{"formula": "CaCo2BP(100) slab", "sg": "I4mm, tetragonal", "case": "3.6-Å-thick slab", "xc": "HSE06", "remark": "doubtful: it includes the strain energy of another functional's geometry", "surface energy [J m-2]": 2.08}
{"formula": "Li2CuSn2(001) slab", "sg": "I41/amd, tetragonal", "case": "9.6-Å-thick slab", "xc": "r²SCAN+SOC", "surface energy [J m-2]": 0.98}